Simulation summary

## α-quartz GeO2 (P3121, trigonal), nearest-neighbor H_i–Hf_Ge pair, charge 0, spin 1/2, about C1 symmetry, nucleus: Ge with 4 O at 1.76 to 2.18 Å, with the most spin
PBEsol on HSE06 geometries results
remark: this charge is never the stable one; the isotropic part lacks core polarization
isotropic component of the germanium-73 hyperfine tensor: -500 MHz
⁷³Ge dipolar hyperfine constant T (A∥ = a_iso + 2T): -11.8 MHz